Cl-covered Ge(110), reaction GeH4(g) + Cl* → H* + GeH3Cl(g) (exchange with a surface group; the two bonds swap partners) at a surface Ge atom, 1.36 nm² cell by HSE06-D3(BJ)//r2SCAN+rVV10 (remark: not checked against measurements; includes the strain of a crowded layer) => E_a from the adsorbed state 1.90 eV, apparent activation energy (TS relative to the separated reactants) 1.71 eV, energy barrier of the reverse surface reaction, from adsorbed products 0.90 eV
amorphous SiO2 with 4.1 OH nm⁻² after the reaction O-H* + MoOF4 → O-MoOF3* + HF, reaction MoOF3* + H2 → MoHF3(OH)*, 1.45 nm² of surface per supercell by rev-vdW-DF2//r2SCAN+rVV10 (remark: not checked against measurements; one patch of a glass that a learned potential made; the slab has a lower form) => activation barrier relative to the adsorbed state 2.32 eV, apparent barrier (transition state vs. separated reactants) 2.21 eV, reaction energy before product desorption, relative to the separated reactants 1.27 eV
Si(100) 2×1 with both atoms of every dimer bearing one H, etch step (*Si)2(*SiH)SiH + CF2(g) → (*Si)2SiH-CF2-*SiH (CF2 inserting into the Si-Si dimer bond), periodic surface cell, 1.18 nm² in area by r2SCAN+rVV10 (remark: this method missed its lab check on barriers) => E_a from the adsorbed state 0.40 eV, energy of the transition state relative to the isolated reactants 0.22 eV, backward reaction barrier 2.74 eV, overall energy barrier (largest energy rise from any state to any later state) 0.40 eV
(0001) face of β-Si3N4 bearing 6.0 NH2 and 6.0 NH per 100 Å², reaction N-SiH2I* + N → N-SiHI* + NH (hydrogen abstraction by a radical; following N-H* + SiH2I2 → N-SiH2I* + HI; the grafted Si is bonded to one NH of the surface), simulation box cross-sectional area: 1.50 nm2 by rev-vdW-DF2//r2SCAN+rVV10 (remark: not checked against measurements) => activation energy E_a measured from the adsorbed state 0.21 eV, ΔE‡ relative to separated reactants 0.08 eV, reverse energy barrier from the product state before desorption 0.22 eV, overall barrier for reaction and desorption, taken as the largest uphill energy difference from any earlier to any later state 0.22 eV
F-terminated β-Ga2O3(010) (11.6 F/nm²), ligand transfer F* + AlH(CH3)2 → H* + AlF(CH3)2, which hands H to a top Ga atom (originally bonded to 3 F and 2 O), periodic surface cell, 1.37 nm² in area by HSE06-D3(BJ)//r2SCAN+rVV10 (remark: r2SCAN+rVV10 missed its lab check on barriers; a lower path may exist; the surface is metastable, as it has a lower form) => E_a from the adsorbed state 0.47 eV, energy of the transition state relative to the isolated reactants -2.29 eV, transition-state energy relative to the adsorbed products 0.14 eV, effective barrier including desorption, defined as the largest rise from any state to a later state 1.46 eV
Si0.5Ge0.5(100)-(2×1), with one H on each dimer atom, etch step (*Ge)2(*SiH)Ge(OH) + H2O(g) + H2O(g) → (*Ge)2Ge(OH)2 + *SiH2 + H2O(g) (H2O breaking the Ge-Si dimer bond, with a second H2O as the proton's relay), 1.22 nm² cell by r2SCAN+rVV10 (remark: this method missed its lab check on barriers; a higher saddle may lie on the way; a lower path may exist; one random arrangement of the alloy; the saddle covers only part of the step) => E_a from the adsorbed state 1.42 eV, energy of the transition state relative to the isolated reactants 0.51 eV, transition-state energy relative to the adsorbed products 1.18 eV
amorphous MoO3, OH coverage 4.1 nm⁻² (native MoOx model), reaction Ru(EtCp)(NC4H4) → C11H12NRu* + H* (by C-H scission; Ru(EtCp)(NC4H4) = (ethylcyclopentadienyl)(pyrrolyl)ruthenium), 1.46 nm² of surface per supercell by r2SCAN+rVV10 (remark: this method missed its lab check on barriers; from a constrained structure, not a true saddle; its electronic state is in doubt; one patch of a glass that a learned potential made) => activation barrier relative to the adsorbed state 2.82 eV, apparent barrier (transition state vs. separated reactants) 1.39 eV
amorphous AlOF, ligand transfer F* + BCl3 → Cl* + BFCl2, which hands Cl to a top Al atom (originally bonded to 4 F and 2 O), 1.39 nm² cell by ωB97M-V//r2SCAN+rVV10 (remark: r2SCAN+rVV10 missed its lab check on barriers; a lower path may exist; much of the barrier may be the way back from a partly reacted state; one site of one small amorphous model; the barrier may be largely the molecule's release from another site; the starting site has a lower form) => E_a from the adsorbed state 0.49 eV, energy of the transition state relative to the isolated reactants -0.16 eV, transition-state energy relative to the adsorbed products 0.82 eV, effective barrier including desorption, defined as the largest rise from any state to a later state 0.65 eV
hydroxylated monoclinic ZrO2(-111), with 2.3 terminal OH, 2.3 bridging OH and 2.3 H2O per nm², reaction O-H* + SiMe3(NMe2) → O-SiMe3* + HNMe2 (first ligand exchange), 1.33 nm² cell by r2SCAN+rVV10 (remark: this method missed its lab check on barriers) => activation energy E_a measured from the adsorbed state 0.54 eV, ΔE‡ relative to separated reactants -0.28 eV, reverse energy barrier from the product state before desorption 1.08 eV, overall barrier for reaction and desorption, taken as the largest uphill energy difference from any earlier to any later state 0.65 eV
hydroxylated wurtzite ZnO(10-10), with 3.0 terminal OH, 3.0 bridging OH and 3.0 H2O per nm², reaction O-H* + TiCl4 → O-TiCl3* + HCl (first ligand exchange), slab model with a 1.34 nm² lateral cell by r2SCAN+rVV10 (remark: this method missed its lab check on barriers; a lower path may exist; other bonds change too) => E_a from the adsorbed state 0.91 eV, apparent activation energy (TS relative to the separated reactants) -0.72 eV, energy barrier of the reverse surface reaction, from adsorbed products 0.75 eV, energetic span of the reaction path, desorption included (largest rise from any state to a later one) 0.91 eV
unpassivated, adsorbate-free Ge(001) surface, 2×1, reaction BH3(g) → BH2* + H* (dissociative adsorption; BH2 goes to the Ge atom and H to the Sn atom) at neighbouring atoms of two dimers in one row (bare Ge and bare Sn), slab model with a 2.56 nm² lateral cell by HSE06-D3(BJ)//r2SCAN+rVV10 (remark: r2SCAN+rVV10 missed its lab check on barriers; a higher saddle may lie on the way) => E_a from the adsorbed state 1.11 eV, apparent activation energy (TS relative to the separated reactants) -0.34 eV, backward reaction barrier 0.37 eV
W (110), bare, reaction HfI4 → HfI3* + I*, 1.13 nm² of surface per supercell by optB88-vdW//r2SCAN+rVV10 (remark: r2SCAN+rVV10 missed its lab check on barriers) => activation barrier relative to the adsorbed state 0.17 eV, apparent barrier (transition state vs. separated reactants) -4.47 eV